First-principles data

Compound  Symmetry  Case  Method  Remark  Result
UPd4Sn  F-43m  -  PBEsol+SOC  doubtful: the cells may be in different spin or electronic states, so their differences needn't come from the stated change  electronic density of states near the Fermi level (within about 0.2 eV) 1.923 states/eV per atom
Hf3Zr3PtSb2  P-62m  +2% biaxial strain in the (0001) plane  DFT (r2SCAN)  -  electronic density of states near the Fermi level (within about 0.2 eV) 0.492 states/eV per atom; average in-plane stress (σxx + σyy)/2 (tensile > 0) 4.594 GPa
Ta2Nb7  C2/m  at 2 GPa  r2SCAN+rVV10  -  electronic density of states near the Fermi level (within about 0.2 eV) 1.349 states/eV per atom
CoIrPt2Cu2  C2/m  -  rMS-RPBEl  -  electronic density of states near the Fermi level (within about 0.2 eV) 0.706 states/eV per atom; spin polarization ratio near the Fermi energy -31.22 %; maximum local spin moment 2.091 μB
HfNbCGe  P-3m1  -1.2% biaxial strain in the (11-20) plane  DFT (r2SCAN)  -  electronic density of states near the Fermi level (within about 0.2 eV) 0.367 states/eV per atom; strain energy 4.502 meV/atom; average in-plane stress (σxx + σyy)/2 (tensile > 0) -3.987 GPa
MgTaIr2  Fm-3m  -  MN12-SX  -  electronic density of states near the Fermi level (within about 0.2 eV) 0.640 states/eV per atom; mean carrier speed at the Fermi energy 5.463 10⁵ m/s
CoAg  R-3m  at 6 GPa  hybrid DFT (HSE06)  -  electronic density of states near the Fermi level (within about 0.2 eV) 0.448 states/eV per atom; spin polarization ratio near the Fermi energy -53.07 %; maximum local spin moment 2.181 μB
CoAl2  I4/mmm  on the lattice of RuAl2  DFT (r2SCAN)  -  electronic density of states near the Fermi level (within about 0.2 eV) 0.135 states/eV per atom; spin polarization ratio near the Fermi energy 59.12 %; maximum local spin moment 1.159 μB
NiSn  C2/m  -  optB86b-vdW  -  electronic density of states near the Fermi level (within about 0.2 eV) 0.361 states/eV per atom
Sc3Co2Al4  P-6  no spin  DFT (r2SCAN)  -  electronic density of states near the Fermi level (within about 0.2 eV) 0.623 states/eV per atom; ΔE vs. the FM-initialized calculation 89.02 meV per Co atom
V2CoNiSi2  P-4m2  +0.5% biaxial strain in the (001) plane  optB88-vdW  -  electronic density of states near the Fermi level (within about 0.2 eV) 1.069 states/eV per atom; maximum local spin moment 0.299 μB
TiCo4Ge3  I4/mmm  +2.4% biaxial strain in the (001) plane  AM05  -  electronic density of states near the Fermi level (within about 0.2 eV) 0.899 states/eV per atom; spin polarization ratio near the Fermi energy -39.66 %; maximum local spin moment 0.562 μB
LaZnGa  Ima2  -  rMS-RPBEl  -  electronic density of states near the Fermi level (within about 0.2 eV) 0.459 states/eV per atom
Cs2RuCl5Br  I4mm  +1.5% uniaxial strain along [100], other dimensions held  DFT (r2SCAN)  -  electronic density of states near the Fermi level (within about 0.2 eV) 0.556 states/eV per atom; spin polarization ratio near the Fermi energy -100 %; maximum local spin moment 1.509 μB; strain energy 0.216 meV/atom; σ (uniaxial, tension positive) 0.329 GPa
Co3Pd  P63/mmc  spins ferromagnetic  DFT (LDA)  -  electronic density of states near the Fermi level (within about 0.2 eV) 0.748 states/eV per atom; spin polarization ratio near the Fermi energy -58.62 %; maximum local spin moment 1.763 μB
BaSrRhSi  R3m  -  DFT (LDA)  -  electronic density of states near the Fermi level (within about 0.2 eV) 0.900 states/eV per atom